Simulation summary

compound	space group	method	formation energy from the elements [eV per atom]
TiHfNbN3	P3m1	DFT (r2SCAN)	-1.71
Li6NbAsO8	P2, #3	DFT-PBEsol	-2.21